compound & system & theory & remark & result \\
\hline
S at the Σ5 (210)/[001] symmetric tilt GB in body-centred cubic Mo & one solute atom per 0.89 nm² & RPBE & only its sign in r2SCAN was checked against measurements & free-surface minus interface segregation energy per solute atom (Rice-Wang, negative = embrittling), with the most stable site on either fracture surface -2.18 eV \\
ruthenium at the coincidence-lattice interface of molybdenum (110) with the (0001) face of β-phase Si3N4 & one solute atom per 1.05 nm², matched at 15:2 surface cells, rotated by 19.5°, Si3N4 strained by 3.6% and 1.5% & GGA-PBEsol & the same calculation in r2SCAN missed its lab check; an idealized interface, with no sites tried inside the Si3N4; the fracture surfaces are metastable & effect of solute on work of separation, per solute atom, Rice-Wang (positive = cohesion-enhancing, negative = embrittling), Mo-side fracture surface carrying the solute 0.75 eV \\
Σ5 (310)[001] symmetric tilt coincidence-site-lattice boundary in CsCl-type RuAl with S occupying the Ru site & one solute atom per 0.84 nm² & r2SCAN meta-GGA & not checked against measurements & free-surface minus interface segregation energy per solute atom (Rice-Wang, negative = embrittling), with the most stable site on either fracture surface -2.01 eV; segregation-induced change in ideal work of fracture per unit area, solute at its most stable site on either fracture surface -0.38 J/m^2; free-surface segregation energy ΔE_seg^FS in RuAl, relative to the solute on a substitutional bulk site, for the most stable site on either fracture surface (negative = segregation favored) -4.54 eV \\
P on an Al site at the Σ5 (310)[001] symmetric tilt grain boundary of θ-phase CuAl2 & one solute atom per 0.91 nm² & RPBE & not checked against measurements & effect of solute on work of separation, per solute atom, Rice-Wang (positive = cohesion-enhancing, negative = embrittling), without solute rearrangement to other surface sites -0.11 eV \\